When Mg5Se4Te in I-4m2 is calculated with PET-OMat-S (machine-learned potential), the formation energy from the elements is -1.17 eV atom⁻¹. We ran DFT (PBEsol) on Ta2NbC3 in P-6 and found that its DOS near E_F (about ±0.2 eV) is 0.613 states/eV per atom. We ran LDA+SOC on Ga3P2As in P3m1 (+1.6% (0001) biaxial strain) and found that its hole effective mass (harmonic mean over directions) is 0.135 m_0. When Mn2Fe3Ni7 in Fmmm is calculated with DFT (PBEsol), the length of lattice vector a is 4.964 Å, the length of lattice vector b is 6.999 Å, the lattice parameter c is 15.00 Å, the ρ_calc is 8.774 g/cm³ and the average distance from each atom to its closest neighbor is 2.464 Å. When TaV2MoO6 in R3 is calculated with DFT-LDA, the volume is 10.0 A^3/atom. When InGa5P6 in Cm is calculated with DFT (r2SCAN) (remark: doubtful), the conduction-band effective mass is 0.16 m_0. When ordered In1.5Al0.5O3 in R3 (uniaxial [0001] strain of -2.4%) is calculated with DFT (PBE), the mean transverse normal strain is 0.554 %. We ran B3LYP on Ag2Cu2OS in Cmm2 (uniaxial [100] strain of -1%) and found that its calculated energy band gap is 2.24 eV. When Ru2Co5Ge2Si2 in P3m1 is calculated with DFT (PBEsol), the net spin moment is 0.19 μB/atom. We ran DFT (r2SCAN) on BaAlGa in P-6m2 and found that its elastic constant C13 is 15.76 GPa, its elastic constant C33 is 71.75 GPa, its elastic constant C44 is 25.67 GPa, its VRH Poisson's ratio is 0.214, its aggregate compressional wave velocity V_P is 4.252 km s⁻¹ and its polycrystalline transverse sound velocity is 2.565 km s⁻¹. When Li2Pt in P6/mmm is calculated with DFT (PBEsol), the average band velocity magnitude at E_F is 8.089 10⁵ m/s, the G_H is 32.81 GPa, the Hill-averaged Young's modulus is 85.65 GPa, the elastic constant C11 is 103.8 GPa, the elastic constant C12 is 36.68 GPa and the elastic constant C13 is 42.71 GPa. We ran DFT (PBE) on PbCNi3 in Pm-3m and found that its DOS near E_F (about ±0.2 eV) is 0.763 states/eV per atom, its G_H is 39.38 GPa, its Hill-averaged Young's modulus is 109.2 GPa, its elastic constant C11 is 246.8 GPa, its elastic constant C12 is 118.2 GPa and its elastic constant C44 is 28.03 GPa.